DFT results

Q: What does DFT-PBE give for a (112̄0)-oriented CoAg surface [R3̄m] (6.8 Å thick layer)?
A: The net magnetization is 0.89 μB per atom.

Task: estimate the DFT (LDA) result for a (101̄0)-oriented NiFe surface [R3̄m] (3.6 Å thick layer).
Answer: net magnetization 1.79 μB per atom

Q: What does DFT-PBE give for a (100)-oriented Mn₂Cu₃ surface [C2/m] (7.3 Å thick layer)?
A: The net magnetization is 1.51 μB per atom.

Q: What does DFT-PBEsol give for a (110)-oriented L21 Co₂MnGa surface (8.0 Å thick layer)?
A: The net magnetization is 1.08 μB per atom.

Q: What does DFT-PBEsol give for a (110)-oriented Fe₂CoNiB₂ surface [Fmm2] (3.6 Å thick layer)?
A: The net magnetization is 0.99 μB per atom.

Task: estimate the DFT-PBEsol result for RhCo₂ [Immm].
Answer: net magnetization 1.43 μB per atom

Task: estimate the PW91 result for a (110)-oriented CoAgCu surface [I4mm] (7.4 Å thick layer).
Answer: net magnetization 0.56 μB per atom

Task: estimate the DFT-PBE result for a (112̄0)-oriented LiCrSSe surface [R3m] (5.4 Å thick layer).
Answer: net magnetization 0.75 μB per atom

Task: estimate the DFT-PBEsol result for orthorhombic dicobalt silicide.
Answer: net magnetization 0.14 μB per atom

Task: estimate the DFT-r2SCAN result for NaLiMgMn₃O₈ [R3m].
Answer: net magnetization 0.64 μB per atom

Q: What does DFT-r2SCAN give for TiNbVTaO₈ [Pm]?
A: The net magnetization is 0.25 μB per atom.

Task: estimate the DFT-PBE result for the (100) surface of Fe2CoNi3 [C2] (8.1 Å film).
Answer: net magnetization 1.52 μB per atom